Calculations on cubic KBaAs in F-43m with TASK yield an effective mass of electrons of 1.33 mₑ.

With GGA-PBEsol, we obtain for orthorhombic MgY2O4 in Imma an ε(0) of 13.5.

Calculations on monoclinic BaMgPtO3 in C2/m with r²SCAN+rVV10 (remark: doubtful) yield a mh* (harmonic average over directions) of 3.099 mₑ.

Calculations on orthorhombic InBiS3 in Pnma with MACE-MPA-0 (machine-learned potential) yield a compression modulus of 20 GPa.